r²SCAN gives LiPrO2 [P4/mmm] a formation energy of -2.8 eV/atom. r²SCAN predicts that Rb$_3$MgPd$_2$F$_9$ [P4/mmm, No. 123] has a maximum on-site magnetic moment of 1.23 μB, a magnetic polarization J of 0.00 T and an energy of the lowest non-ferromagnetic order relative to the ferromagnetic state of -353 meV per magnetic atom.